Computed values

* Sc3AuO6 (space group P-1), neutral O vacancy (next to 4 Sc), 30-atom cell, from the pure elements: optB86b-vdW (remark: doubtful: it includes the strain energy of another functional's geometry) ΔEf 3.21 eV
* In6PAs5 (space group R3), neutral As_In (site 4 of 4), 48-atom supercell, elemental reference states: optB86b-vdW (remark: doubtful: it includes the strain energy of another functional's geometry) ΔEf 1.50 eV
* Cd3Hg3S4Se2 (space group P3m1), neutral V_S (site 1 of 4), 36-atom supercell, elemental reference states: PET-OMat-S (machine-learned potential) ΔEf 1.23 eV
* La8P3Se5 (space group R-3m), neutral P_Se (site 3 of 3), 32-atom supercell, elemental reference states: HSE06 (remark: doubtful: it includes the strain energy of another functional's geometry) ΔEf 0.87 eV
* Sn2PtS5Se, neutral V_Sn (next to 6 S) in a sheet, 27-atom supercell, elemental reference states: PBEsol ΔEf 4.71 eV
* SnGeSSe3 (space group C2/m), neutral Se vacancy (site 3 of 3), 24-atom cell, from the pure elements: PET-MAD-S 1.6+D3(BJ) (machine-learned potential) ΔEf 0.91 eV
* ordered Sn0.25Si0.25Ge0.5 (space group P-4m2), neutral Ge_Si, 32-atom supercell, elemental reference states: r²SCAN+rVV10 ΔEf -0.09 eV
* Ca2VN3 (space group Cmc2_1), neutral native vanadium interstitial, 36-atom supercell, elemental reference states: LDA (remark: doubtful: it includes the strain energy of another functional's geometry) ΔEf 2.51 eV